First-principles data

compound; system; theory; remark; result
amorphous HfO2 film surface with an areal OH density of 6.7/nm²; "tetrakis(dimethylamido)hafnium adsorbed on a full inhibitor layer of butylamine (bound by BuNH2 + OH* → C4H10N* + H2O; 4.2 per nm²), A = 1.19 nm² per cell"; transition-state theory on optB88-vdW//r²SCAN+rVV10; "not checked against measurements; one patch of a glass that a learned potential made; with estimated vibrations"; "lg(k_des/s⁻¹), molecular desorption, T = 150 °C 8.2; lg(k_des/s⁻¹), molecular desorption, T = 250 °C 10.3; lg(k_des/s⁻¹), molecular desorption, T = 350 °C 11.7"
amorphous TiO2 with 4.1 OH per nm², carrying the product of O-H* + MoO2Cl2 → O-MoO2Cl* + HCl; H2 adsorbed, 1.46 nm² cell; transition-state theory on optB88-vdW//r²SCAN+rVV10; "not checked against measurements; one patch of a glass that a learned potential made; the precursor's own reaction is doubtful"; "lg(k_des/s⁻¹), molecular desorption, T = 150 °C 12.3; lg(k_des/s⁻¹), molecular desorption, T = 250 °C 12.3; lg(k_des/s⁻¹), molecular desorption, T = 350 °C 12.2; lg(k_des/s⁻¹), molecular desorption, T = 450 °C 12.1"
amorphous SiO2 with 4.1 OH per nm²; "pentakis(dimethylamido)tantalum adsorbed on a full inhibitor layer of (dimethylamino)trimethylsilane (bound by SiMe3(NMe2) + H* → SiC3H9* + C2H7N; 2.8 per nm²), 1.45 nm² cell"; transition-state theory on optB88-vdW//r²SCAN+rVV10; "not checked against measurements; one patch of a glass that a learned potential made; the slab has a lower form; with estimated vibrations"; "lg(k_des/s⁻¹), molecular desorption, T = 150 °C 9.8; lg(k_des/s⁻¹), molecular desorption, T = 250 °C 11.7; lg(k_des/s⁻¹), molecular desorption, T = 350 °C 12.9"
wurtzite CoO(0001) with 5.7 bridging OH per nm² (a model of cobalt's native oxide); full inhibitor layer of pyridine (bound by pyridine → pyridine*), 1.40 nm² cell, 2.8 molecules per nm²; transition-state theory on rev-vdW-DF2//r²SCAN+rVV10; "r2SCAN+rVV10 missed its lab check on layers' densities and losses; this layer may not form; this method nearly closes the oxide's gap"; "lg(k_des/s⁻¹), molecular desorption, T = 150 °C 0.8; lg(k_des/s⁻¹), molecular desorption, T = 250 °C 3.9; lg(k_des/s⁻¹), molecular desorption, T = 350 °C 6.0; lg(k_des/s⁻¹), molecular desorption, T = 450 °C 7.4"
amorphous Al2O3 film surface with an areal OH density of 7.2/nm²; "tricarbonyl(trimethylenemethane)ruthenium adsorbed on a full inhibitor layer of ethanol (bound by EtOH + OH* → C2H5O* + H2O; 5.4 per nm²), A = 1.11 nm² per cell"; transition-state theory on optB88-vdW//r²SCAN+rVV10; "not checked against measurements; one patch of a glass that a learned potential made; the slab has a lower form; with estimated vibrations"; "lg(k_des/s⁻¹), molecular desorption, T = 150 °C 9.9; lg(k_des/s⁻¹), molecular desorption, T = 250 °C 11.4; lg(k_des/s⁻¹), molecular desorption, T = 350 °C 12.4"
Ge(100)-(2×1), with one H on each dimer atom; SiH2Cl2 adsorbed, 1.28 nm² cell; transition-state theory on HSE06-D3(BJ)//r²SCAN+rVV10; not checked against measurements; "lg(k_des/s⁻¹), molecular desorption, T = 150 °C 11.7; lg(k_des/s⁻¹), molecular desorption, T = 250 °C 12.5; lg(k_des/s⁻¹), molecular desorption, T = 350 °C 13.0"
pristine TiN(100); "(benzene)(1,3-cyclohexadiene)ruthenium adsorbed on a full inhibitor layer of butanethiol (bound by BuSH → C4H9S* + ½ H2; 5.6 per nm²), less one molecule per cell,, A = 1.78 nm² per cell"; transition-state theory on rev-vdW-DF2//r²SCAN+rVV10; "not checked against measurements; the reference layer relaxed to a lower form; with estimated vibrations"; lg(k_des/s⁻¹), molecular desorption, T = 150 °C 12.7
bare Ru(0001); "pentakis(dimethylamido)tantalum adsorbed on a full inhibitor layer of acetic acid (bound by AcOH → C2H3O2* + ½ H2; 7.6 per nm²), less one molecule per cell,, 1.57 nm² cell"; transition-state theory on optB88-vdW//r²SCAN+rVV10; "not checked against measurements; with estimated vibrations"; "lg(k_des/s⁻¹), molecular desorption, T = 150 °C 11.3; lg(k_des/s⁻¹), molecular desorption, T = 250 °C 12.9"
amorphous Ta2O5 film surface with an areal OH density of 4.7/nm²; "tricarbonyl(trimethylenemethane)ruthenium adsorbed on a full inhibitor layer of aniline (bound by aniline + OH* → C6H6N* + H2O; 3.9 per nm²), A = 1.27 nm² per cell"; transition-state theory on HSE06-D3(BJ)//r²SCAN+rVV10; "not checked against measurements; one patch of a glass that a learned potential made; the slab has a lower form; with estimated vibrations"; lg(k_des/s⁻¹), molecular desorption, T = 150 °C 12.2
pristine W(110); "HfCl4 adsorbed on a full inhibitor layer of butylamine (bound by BuNH2 → C4H10N* + ½ H2; 6.1 per nm²), less one molecule per cell,, A = 1.48 nm² per cell"; transition-state theory on r²SCAN+rVV10; "not checked against measurements; with estimated vibrations"; lg(k_des/s⁻¹), molecular desorption, T = 150 °C 12.7
bare Co(0001); "tricarbonyl(trimethylenemethane)ruthenium adsorbed on a full inhibitor layer of acetylacetone (enol) (bound by Hacac → C5H7O2* + ½ H2; 2.7 per nm²), 1.47 nm² cell"; transition-state theory on optB88-vdW//r²SCAN+rVV10; "not checked against measurements; with estimated vibrations"; "lg(k_des/s⁻¹), molecular desorption, T = 150 °C 11.4; lg(k_des/s⁻¹), molecular desorption, T = 250 °C 12.6"
silicon (100) surface, 2×1 dimer reconstruction, with one hydrogen atom on each dimer atom; dichlorobis(cyclopentadienyl)hafnium adsorbed, A = 1.18 nm² per cell; transition-state theory on rev-vdW-DF2//r²SCAN+rVV10; not checked against measurements; lg(k_des/s⁻¹), molecular desorption, T = 150 °C 12.4
hydroxylated m-ZrO2(-111) surface (4.5 bridging OH/nm²); "H2 adsorbed on a full inhibitor layer of (dimethylamino)trimethylsilane (bound by SiMe3(NMe2) + H* → SiC3H9* + C2H7N; 3.0 per nm²), A = 1.33 nm² per cell"; transition-state theory on ωB97M-V//r²SCAN+rVV10; r2SCAN+rVV10 missed its lab check on layers' densities and losses; "lg(k_des/s⁻¹), molecular desorption, T = 150 °C 11.4; lg(k_des/s⁻¹), molecular desorption, T = 250 °C 11.3; lg(k_des/s⁻¹), molecular desorption, T = 350 °C 11.2; lg(k_des/s⁻¹), molecular desorption, T = 450 °C 11.2"
pristine Cu(111); "tetrakis(dimethylamido)hafnium adsorbed on a full inhibitor layer of butylamine (bound by BuNH2 → C4H10N* + ½ H2; 6.1 per nm²), less one molecule per cell,, A = 1.48 nm² per cell"; transition-state theory on r²SCAN+rVV10; "not checked against measurements; with estimated vibrations"; lg(k_des/s⁻¹), molecular desorption, T = 150 °C 12.8
pristine Mo(110); "HfCl4 adsorbed on a full inhibitor layer of pyridine (bound by pyridine → C5H4N* + ½ H2; 4.6 per nm²), A = 1.54 nm² per cell"; transition-state theory on r²SCAN+rVV10; "not checked against measurements; with estimated vibrations"; lg(k_des/s⁻¹), molecular desorption, T = 150 °C 12.7
non-crystalline Si3N4 with 4.3 surface NH2 and 4.3 surface NH per square nanometer; "MoCl5 adsorbed on a full inhibitor layer of acetic acid (bound by AcOH + NH2* → C2H3O2* + NH3; 4.3 per nm²), A = 1.16 nm² per cell"; transition-state theory on rev-vdW-DF2//r²SCAN+rVV10; "not checked against measurements; one patch of a glass that a learned potential made; the slab has a lower form; with estimated vibrations"; lg(k_des/s⁻¹), molecular desorption, T = 250 °C 12.5